Task: estimate the r2SCAN+rVV10 result for SiH3(NiPr2) adsorbed on bare Al(111) (coverage 0.91 per nm², intact).
Answer: shortest H-Al bond length between adsorbate and surface 2.06 Å and largest Δr(Si–H) upon adsorption 0.041 Å